Computed values

With rev-vdW-DF2, we obtain for the band of the wag of BH2 bonded to two Si (one mode per cell) at the reacting site after the step B2H6(g) → BH3* + BH3(g) (at the two atoms of one dimer (bare Si and bare Si)) on otherwise H-covered Si(001)-2×1 (2.4 nm² cell) (remark: not checked against measurements; the product may have lower forms) an I_IR per cell (E ⊥ surface) of 1.9 km/mol.
With DFT-PBEsol, we obtain for the band of the O-H stretch of hydrogen-bonded OH bonded to Si (the higher in wavenumber of 2 such; one mode per cell) at the reacting site before the step O-H* + O-SiCl3* → (O)2SiCl2* + HCl (earlier: SiCl4 binds at O-H and loses Cl as HCl) on amorphous SiO2 with 4.1 OH per nm² (1.5 nm² cell) (remark: not checked against measurements; one small patch, and a learned potential made the glass; rough, from few k-points) an IR intensity per cell summed over both in-plane directions of 470 km/mol.